Simulation summary

LDA gives Cl substituting for S (site 1 of 3) in W2S3Se (space group R3m) (1 in 12) (remark: doubtful) a total magnetic moment per cell of 0.001 μB and a maximum local spin moment of 0.000 μB.
PBE predicts that the (11-20) surface plane of rhombohedral HgZnS2 (mercury zinc sulfide) (space group R3m, #160) (film thickness 4.0 Å) has a theoretical smallest valence-to-conduction band gap at the same k-point of 2.242 eV.
LDA predicts that a neutral indium-site vacancy (site 1 of 4) in orthorhombic In2SeTe (space group Pmn21, #31) (32 atoms per supercell, pure elements as reference) (remark: doubtful) has a defect formation energy of 1.82 eV.
LDA predicts that a neutral tin-site vacancy in orthorhombic O4SiSn (space group Cmmm, #65) (in-plane biaxial strain of +2%, (001)-oriented ({001} in the tetragonal setting), supercell size 24 atoms) (remark: doubtful: the moment doesn't fit the electron count, so bands are partly filled on this k-mesh) has a total magnetic moment per cell of 2.566 μB and a maximum local spin moment of 0.692 μB.
PBE predicts that Ca2Al7GaO14 (space group P1) has a V/N of 12.9 Å³ per atom.
PBE gives a neutral germanium-site vacancy (site 2 of 2) in α-germanium(IV) nitride (nitrogen-rich, 28 atoms/cell) a defect formation energy of 8.92 eV.
LDA gives a neutral As vacancy (site 7 of 7) in Ga4Al3As7 (space group Cm) (28-atom cell) a mean outward relaxation of the nearest neighbours around the defect of -0.262 angstrom and a maximum atomic displacement in the host lattice of 0.595 angstrom.
PBE predicts that a (110)-cut slab of HfVO4 (hafnium vanadium oxide) (~7 Å slab cut parallel to the {100} planes of the tetragonal parent structure) has a cell length a of 6.131 angstrom, a lattice parameter b of 9.451 angstrom, a mean nearest-neighbour (NN) spacing of 1.884 angstrom and a geometric thickness (center to center of the outermost atoms) of 6.677 angstrom.
WC gives the (001) surface plane of cubic chromium monosilicide (space group P213, #198) (film thickness 4.5 Å) (remark: doubtful) a work function Φ of 4.64 eV. Experimentally, CrSi (P213) has a work function of 3.47 eV (298 K).
PBE predicts that monoclinic AlAs3GaIn2Sb (space group Cm, #8) has a V/N of 28.1 Å³ per atom.
HSE06 gives a neutral Sb-on-Te antisite (next to 2 Bi and 1 Sb) in a sheet of BiSbSTe2 (20-atom cell) a theoretical widest gap in the density of states around EF of 0.997 eV and a theoretical gap between the highest occupied and lowest unoccupied levels of 0.000 eV.
rVV10 predicts that the (001) surface plane of orthorhombic nickel monosilicide (space group Pmmn, #59) (film thickness 14.0 Å) has a work function Φ of 4.62 eV. Measurements on NiSi (Pnma) find a work function of 4.84 eV.
LDA gives a neutral Zr vacancy in ZrNI (space group R-3m) (24-atom cell, from the pure elements) a defect formation energy of 9.92 eV.
PET-MAD-S 1.6 (machine-learned potential) predicts that the (11-20) surface of Pb4S3Se (space group R-3m) (4.2 Å film) has a γ_surf of 0.22 J m⁻².
PBEsol+D3(BJ) gives orthorhombic As2BiMg6Sb (space group Fmm2, #42) (remark: doubtful: it includes the strain energy of another functional's geometry) an E_form of -0.34 eV atom⁻¹.
PBE predicts that orthorhombic Ge2MgO4Zn (space group Cmmm, #65) (remark: doubtful: the cell and its end members may not have kept one structure) has a ΔE_mix vs. Cmmm Mg3ZnO4 and Cmmm Ge3ZnO4 of 75.54 meV per atom.
Stillinger-Weber (force field) gives monoclinic Cd2HgSSe4Zn2 (space group Cm, #8) an arithmetic mean of the Voigt and Reuss shear moduli of 29.74 GPa, a polycrystalline Young's modulus (Hill) of 77.17 GPa, a max. Γ phonon freq. (computed cell) of 418.2 cm⁻¹ and a ΔE_mix vs. Cm Cd2HgZn2S5 and Cm Cd2HgZn2Se5 of 2.044 meV per atom.
PBE gives boron on the carbon site in cubic antiperovskite CMgNi3 (1-in-8 replacement) (remark: doubtful: it includes the strain energy of another functional's geometry) a ΔE_sub of -0.57 eV.
PBEsol gives W3MoSi8 (space group P2/m) a cell length a of 4.516 angstrom, a lattice parameter b of 4.524 angstrom and a lattice constant c of 7.833 angstrom.
PET-OMat-S (machine-learned potential) predicts that orthorhombic CrGe2Se3 (space group Immm, #71) has an E_form of -0.20 eV atom⁻¹.
PBEsol predicts that the (100) surface plane of orthorhombic GaAlP2 (gallium aluminum phosphide) (space group Pmn21, #31) (film thickness 3.8 Å) has a CBM depth below vacuum of 3.87 eV.
PBEsol predicts that the (001) surface plane of γ-tin(II) fluoride (film thickness 6.2 Å) has a γ_surf of 0.39 J m⁻².
r2SCAN predicts that the (001) surface of tetragonal WSi2 (space group I4/mmm) (15.7 Å film) (remark: doubtful: it includes the strain energy of another functional's geometry) has a γ_surf of 2.65 J m⁻².
PBEsol gives LiNaAg2O2 (space group C2/c) (remark: doubtful: it includes the strain energy of another functional's geometry) an E_form of -0.86 eV atom⁻¹.